Simulation summary

| formula | space group | theory | 58.4 nm reflectivity calculated with time-dependent DFT [%] | 30.4 nm reflectivity calculated with time-dependent DFT [%] | TD-DFT optical penetration depth δ_p at λ = 58.4 nm [nm] | TD-DFT optical penetration depth δ_p at λ = 30.4 nm [nm] |
|---|---|---|---|---|---|---|
| platinum monoboride | P-3m1, No. 164 | DFT (LDA) | 24.8 | 2.08 | 5.7 | 12.8 |